Computed values

compound & symmetry & case & method & remark & result \\
\hline
PoS2 & P-3m1 & - & rev-vdW-DF2 & with spin-orbit coupling & ΔE vs. competing phases 57 meV atom⁻¹ \\
TaZnGa2 & I-4m2 & (001) surface & r²SCAN & - & surface energy γ 1.66 J/m2 \\
BaSrSiO4 & P212121 & - & GGA-PBEsol & - & computed minimum vertical gap between the valence and conduction bands 4.98 eV; computed band-gap energy (incl. SOC) 4.98 eV \\
Ca2Ti3Ge4 & P21/c & - & r²SCAN & - & formation energy per atom -0.68 eV per atom \\
NiPdSi & P4/nmm & - & r²SCAN & - & magnetic moment per atom 0.00 Bohr magnetons per atom \\
Be4Se3S & Pmn21 & - & HSE & - & formation energy per atom -0.99 eV per atom \\
Ca7HgO8 & Fm-3m & - & HSE & - & computed band-gap energy (incl. SOC) 3.32 eV \\
Lu3TaV7SiO24 & P1 & - & HSE & - & computed minimum vertical gap between the valence and conduction bands 2.59 eV; ρ 5.92 g/cc; ΔE vs. competing phases 123 meV atom⁻¹ \\
Ag2W2O7 & P-1 & - & HSE & - & computed minimum vertical gap between the valence and conduction bands 2.94 eV \\
Li3Ni2Ga3 & R-3m & - & r²SCAN & - & ρ 5.63 g/cc; atomisation energy per atom 3.16 eV per atom; DOS at EF 0.322 per eV per atom \\
Cs3Sb4 & Cmcm & - & r²SCAN & - & computed band gap 0.00 eV \\
Y6Pd16In7(111) & Fm-3m & - & r²SCAN & - & surface energy γ 1.23 J/m2 \\
Sc2ZrWReOs3 & Pmm2 & - & r²SCAN & - & magnetic moment per atom 0.00 Bohr magnetons per atom \\
Pt5Bi2Sb4 & P-3m1 & - & r2SCAN+D4 & - & formation energy per atom -0.39 eV per atom \\
Nb2Mo3O14 & Pmn21 & - & r²SCAN & - & K0 127 GPa \\
Zn2ScSbO6 & R3 & - & r²SCAN & - & Eb (hydrogenic donor) 18.9 meV; hydrogenic donor radius 21.2 Å; static permittivity εs in the screened Coulomb potential of a point charge 17.9 \\
Rh2TiSn & I4/mmm & (112) surface & learned potential, on a structure that it relaxed and DFT didn't & - & ML-potential ΔE_ads(CO) on the ML-relaxed, not DFT-relaxed, structure -1.27 eV \\
NaHf2Be3(0001) & R-3m & - & r²SCAN & - & surface energy γ 0.15 J/m2 \\
Ho2W3O12 & R-3c & - & r²SCAN & 4f levels left out & computed band gap 5.10 eV \\
CoPdPt2(102) & P4/mmm & - & RPBE & on (102), next to Co and Pt, at a higher saddle than the lowest, with the bond at 1.78 Å & O2 dissociation TS energy (RPBE) -0.12 eV \\
SiSF2 & Amm2 & - & derived from HSE06, and from the study of self-trapping (r2SCAN+rVV10, with the carrier's self-interaction removed) & - & computed band gap minus the self-trapped hole level depth 3.98 eV \\
PdHfS2 & P21/m & - & r²SCAN & - & volume per atom 18.8 Å³/atom \\
Zr4SnB2N2(10-10) & P63mc & - & GGA-PBEsol & - & work function 3.55 eV \\
MgFe5V6O24 & P-1 & - & r2SCAN+U & - & formation energy per atom -2.10 eV per atom \\
Ni5Zn8 & I-43m & - & DFT-LDA & - & formation energy per atom -0.22 eV per atom \\
Cu2TiTe4 & P-3m1 & - & r2SCAN+D4 & - & ρ 6.38 g/cc; ΔE vs. competing phases 27 meV atom⁻¹; DOS at EF 0.40 per eV per atom \\
Ba4PbO6 & R-3c & - & r²SCAN & - & K0 80 GPa \\
TlGaI4(102) & P21/c & - & r2SCAN+rVV10 & perhaps lowered by a distortion & surface energy γ 0.15 J/m2 \\
WRe3ON7H4 & Pmc21 & - & r2SCAN+rVV10 & - & magnetic moment per atom 0.00 Bohr magnetons per atom \\
VBO4 & I41/amd & - & r²SCAN & - & ε∞ (r2SCAN) 9.52 \\
Ba4Cu3O6(CO3) & R3m & - & r2SCAN+U & - & formation energy per atom -2.04 eV per atom \\
Ru7PtB16 & Imm2 & - & r²SCAN & - & ρ 8.19 g/cc; ΔE vs. competing phases 59 meV atom⁻¹; atomisation energy per atom 6.43 eV per atom; DOS at EF 0.29 per eV per atom \\